First-principles data

Crystal, Symmetry, System, Method, Remark, Result, measured
Zr3WN6, R3, -, r2SCAN meta-GGA, -, volume per atom 12.6 Å³/atom, -
TiRh2Cu, P4/mmm, (100) surface, r2SCAN meta-GGA, -, surface energy 2.30 J/m2, -
Zn3Sb2, C2/m, -, r²SCAN+rVV10, -, formation energy -0.02 eV/atom, Zn3Sb2 (phase not stated): formation enthalpy -30.5 kJ/mol (298 K)
chalcopyrite CdGeAs2, -, -, r²SCAN+rVV10, -, density ρ 5.58 g/cc; formation energy with respect to competing phases -15 meV per atom; cohesive energy per atom 3.01 eV/atom, density 5.612 g/cm³ (X-ray)
Sc2Co3Ge5, Cmc2_1, -, anisotropic Eliashberg theory in r²SCAN, -, r2SCAN superconducting critical temperature from the anisotropic Eliashberg equations 0.5 K, -
HfAuGa, P-6m2, (0001) surface, r2SCAN meta-GGA, -, energy of fluorine adsorption with the regularized-restored SCAN (r²SCAN) functional -3.265 eV, -
BiNbO4, I41/a, (101) surface, r²SCAN+rVV10, -, electron affinity at the semilocal level 2.69 eV; E_vac − E_VBM (semilocal DFT) 5.85 eV, -
Mg2Ni3P, R-3m, (0001) surface, RPBE, -, DFT-RPBE adsorption energy Ead of molecularly adsorbed N2 -0.13 eV, -
V2O3(SeO4)2, C2/c, -, r2SCAN meta-GGA, -, compression modulus 36 GPa, -
CsCl-type LaZn, Pm-3m, (110) surface, RPBE, -, RPBE Ead(OH) -1.78 eV; DFT (RPBE) adsorption energy for Cl* -2.44 eV; energy of adsorption of Cl minus that of OH using the Hammer–Hansen–Nørskov revised PBE (RPBE) functional -0.657 eV, -
Ti5Al11, I-4m2, -, r2SCAN meta-GGA, -, magnetic moment 0.00 μ_B/atom, -
ordered Mg0.75Zn0.25S, P-43m, -, r²SCAN+rVV10, -, magnetic moment 0.00 μ_B/atom, -
Ag2HgGeSeS3, Pmn2_1, -, r²SCAN+rVV10, -, shear modulus 13 GPa; Young's modulus E 36 GPa, -
MgHfO3, R3c, (11-20) surface, "band alignment (HSE06, as a correction to r²SCAN+rVV10)", about 0.4 eV more on a face of like energy, "ΔEc vs rutile TiO2 (HSE06, most stable face) 3.53 eV", -
Hf24VGe15, Imm2, -, r2SCAN meta-GGA, -, density ρ 11.97 g/cc; formation energy with respect to competing phases 53 meV per atom; cohesive energy per atom 6.08 eV/atom; N(EF) 0.60 per eV per atom, -
Cu3PO4, P-3m1, -, HSE06 hybrid DFT, -, calculated band gap 1.97 eV, -